(101) face of alpha-cristobalite (SiO$_{2}$) bearing 4.9 silicon-bonded CH$_{3}$ groups per square nanometer, F atom (bonded to Si of the surface) of reacted XeF2 (split into CH3FXe (with CH3 from the slab, with no bond to the surface) and F (on Si)), 0.61 nm⁻² coverage; r²SCAN on r²SCAN+rVV10 geometries (remark: other products may be lower); Q$_{Bader}$ of F (ground state): -0.86 e; Bader charge of F with the core hole (hole charge included): -0.03 e; core-hole-induced increase in the adsorbate's Bader electron count (overestimates CT): 0.14
clean ($\bar{1}$11)-oriented monoclinic HfO$_{2}$ surface, F atom (bonded to Hf of the surface; F-surface Hf 1.96 Å) of reacted NF3 (split into NO (with O from the slab, with no bond to the surface) and 3 × F (on Hf)), 0.76 nm⁻² coverage; r²SCAN on r²SCAN+rVV10 geometries (remark: other products may be lower); Q$_{Bader}$ of F (ground state): -0.73 e; Bader charge of F with the core hole (hole charge included): 0.02 e; core-hole-induced increase in the adsorbate's Bader electron count (overestimates CT): 0.21
clean CoSi$_{2}$(111) surface with Si–Co–Si trilayer termination, F atom (in F5W; bonded to W, and to Si of the surface; one of 2 alike) of reacted WF6 (split into F5W (on Co and Si) and F (on Si)), 0.91 nm⁻² coverage; r²SCAN on r²SCAN+rVV10 geometries (remark: other products may be lower); Q$_{Bader}$ of F (ground state): -0.84 e; Bader charge of F with the core hole (hole charge included): -0.11 e; core-hole-induced increase in the adsorbate's Bader electron count (overestimates CT): 0.48
bare α-Al$_{2}$O$_{3}$ (0001) substrate, F atom (bonded to S, and to Al of the surface) of intact adsorbed SF6, 0.73 nm⁻² coverage; r²SCAN on r²SCAN+rVV10 geometries (remark: less sure, as electrons probably drifted into a level that the hole pulls down); Bader charge of F with the core hole (hole charge included): 0.00 e; core-hole-induced increase in the adsorbate's Bader electron count (overestimates CT): 0.16
Si(100)-(2×1), with one H on each dimer atom, F atom (in F2S; bonded to S; one of 2 alike) of reacted SF4 (split into F2S (on Si) and 2 × F (on Si)), coverage 0.85 per nm²; r²SCAN on r²SCAN+rVV10 geometries (remark: other products may be lower); Q$_{Bader}$ of F (ground state): -0.75 e; Bader charge of F with the core hole (hole charge included): -0.08 e; core-hole-induced increase in the adsorbate's Bader electron count (overestimates CT): 0.33
Ru(0001) surface with a 1/4 ML p(2×2) oxygen adlayer in hcp hollow sites, F atom (in a molecule with no bond to the surface; bonded to Cl; F-Cl 1.70 Å) of intact adsorbed ClF3, 0.99 nm⁻² coverage; r²SCAN on r²SCAN+rVV10 geometries (remark: partly dissociated, with a bond stretched by over 18%; at best metastable, as a reacted form is lower); Q$_{Bader}$ of F (ground state): -0.40 e
bare TiSi$_{2}$ (001) substrate (C54 phase), F atom (bonded to Ti of the surface; one of 3 alike) of reacted SF6 (split into F3S (on Si) and 3 × F (on Ti)), 0.64 nm⁻² coverage; r²SCAN on r²SCAN+rVV10 geometries (remark: the thin slab distorts; the surface is metastable, as it has a lower form; other products may be lower); Q$_{Bader}$ of F (ground state): -0.68 e; Bader charge of F with the core hole (hole charge included): -0.01 e; core-hole-induced increase in the adsorbate's Bader electron count (overestimates CT): 0.46; initial-state F 1s CLS range over like atoms (max − min): 0.14 eV
hydroxylated monoclinic ZrO2(-111), with 4.5 bridging OH per nm², F atom (bonded to Zr of the surface; F-surface Zr 2.20 Å) of reacted NF3 (split into NO (with O from the slab, with no bond to the surface) and 3 × F (on Zr)), coverage 0.75 per nm²; r²SCAN on r²SCAN+rVV10 geometries (remark: other products may be lower); Q$_{Bader}$ of F (ground state): -0.63 e